DFT results

crystal  space group  case  method  remark  result
Ta2W5  R-3m  (0001) surface, 12.9 Å film  DFT (LDA)  doubtful: it includes the strain energy of another functional's geometry  surface energy 3.79 J/m²
Ti₂CAs  No. 166  -  PET-OMAD-S (machine-learned potential)  doubtful: it relaxed to a cell whose proportions differ from the given one's by over 8%  lowest optical phonon at the zone centre (negative if imaginary) 142.6 cm⁻¹
Ba₂ThAg₂Se₅  No. 12  (0 1 0) surface plane, d_slab = 6.5 Å  hybrid DFT (HSE06)  -  electron affinity 2.97 eV
Hf6NbC4N3  Cm  -  r²SCAN+D3(BJ)-ATM  -  density of states within about 0.4 eV of the Fermi level 0.200 states/eV per atom
Rb2PdCl3I  Amm2  neutral Cl vacancy (site 1 of 2), 28-atom cell  DFT (LDA)  -  calculated widest gap near the Fermi level 1.909 eV; calculated gap between filled and empty levels 0.102 eV
Y₃IrNi₂Al₃  No. 189  (10-10) surface plane, d_slab = 18.1 Å  r²SCAN-L  doubtful: it includes the strain energy of another functional's geometry  surface energy 1.48 J/m²
Pd₅Zn₄Al  No. 123  (1 0 1) surface plane, d_slab = 9.0 Å  DFT (r2SCAN)  -  mean distance to the nearest neighbour 2.545 Å; distance between the film's outermost nuclei 8.242 Å; shortest distance between two atoms 2.460 Å
HfWNbC₃  No. 156  N_C center (next to 3 Hf and 3 W), 16.7% N-doped  SCAN  -  density of states within about 0.4 eV of the Fermi level 0.313 states/eV per atom
Mg2Zn2S3Se  P4/mmm  -  DFT (r2SCAN)  -  formation energy -1.11 eV per atom
Pd6Sb2P  P-62m  (10-10) surface, 12.0 Å film  DFT (PBEsol)  -  surface energy 0.82 J/m²
Pt₄AgCu₅  -  (101)-oriented film, ~8 Å thick ({501} of the parent tetragonal lattice), outermost Cu replaced by Ni  hybrid DFT (HSE06)  doubtful  work function 4.75 eV
Ti3Pt  Pm-3n  Lu substituting for Pt, 1 in 8  SCAN+rVV10  doubtful: it includes the strain energy of another functional's geometry  substitution energy 5.08 eV